| crystal | symmetry | case | theory | remark | result | lab value |
|---|---|---|---|---|---|---|
| Cs₄SnTe₂S₂ | Cmm2 | - | HSE06 hybrid DFT | doubtful: it includes the strain energy of another functional's geometry | mixing energy relative to Cs₄SnS₄ and Cs₄SnTe₄ in the P4̄3m structure 22.22 meV/atom | - |
| orthorhombic tridymite (silica) | C222₁ | (110) surface, 13.2 Å film | HSE06@PBE | - | EA 4.4 eV | SiO2 (amorphous): electron affinity = 0.9 eV (300 K, approximate) |